Calculated properties

Calculations on Pb2Cd3SeTe4 [Cm] with PET-MAD-S 1.6 (machine-learned potential) yield a lowest Γ-point phonon frequency excluding acoustic modes (imaginary reported as negative) of 15.99 cm-1. Calculations on monoclinic Cs2CaCd2Te4 [C2/m] with PET-OMat-S (machine-learned potential) yield a lowest Γ-point phonon frequency excluding acoustic modes (imaginary reported as negative) of 36.06 cm-1. With LDA+U, we obtain for tetragonal YNb2Al4 [I4/mmm] a volume of 17.9 A^3/atom. Calculations on orthorhombic Lu4CO3 [Cmmm] (-1.5% biaxial strain parallel to (001)) with DFT-PBEsol yield a calculated energy gap of 0.00 eV. Calculations on tetragonal BaSrFe2O6 [P4/mmm] (+4.5% shear, axes [001] and [100]) with DFT-r2SCAN (remark: doubtful) yield a DOS spin polarization near E_F of 29.77 %. Calculations on CdI2-type hafnium(IV) telluride with DFT-r2SCAN yield a DOS near E_F (about ±0.2 eV) of 0.159 states/eV per atom and a mean carrier speed at the Fermi energy of 3.652 10⁵ m/s. With rev-vdW-DF2, we obtain for monoclinic HfVSe3Te [Pm] (ferromagnetically ordered) a calculated energy gap of 0.00 eV. Calculations on tetragonal Sr4Sn3O10 [I4/mmm] (+0.8% biaxial strain parallel to (100)) with DFT-PBEsol yield a directionally averaged hole effective mass (harmonic mean) of 1.224 m₀, a total energy per atom referenced to zero strain of 1.497 meV atom⁻¹ and an average in-plane normal stress (+ tensile, − compressive) of 2.369 GPa.